DFT results

Ag3UCl2F6 in C2/m; r2SCAN+U shifted to the HSE06 gap; refractive index at 589 nm (at 34° from c): 1.70; refractive index at 589 nm (along b): 1.80; refractive index at 589 nm (at 37° from a): 1.81